{"formula": "monoclinic Sc₆As₄TeS", "sg": "C2/m", "case": "uniaxial [001] strain of -1%", "xc": "DFT (PBEsol)", "electronic density of states near the Fermi level (within about 0.4 eV) [states/eV per atom]": 0.341, "strain energy per atom [meV per atom]": 0.852, "uniaxial normal stress (compression negative) [GPa]": -1.319}